DFT results

Compound & Symmetry & Theory & Remark & Calculated excitonic binding energy entering the optical bandgap [eV] \\
\hline
AlInN₂ & Pna2₁ & the Wannier-Mott model (on r2SCAN's masses and permittivity) & by the Wannier-Mott model & 0.07 \\
GaSe & Pbca & the Wannier-Mott model (on r2SCAN's masses and permittivity) & by the Wannier-Mott model & 0.02 \\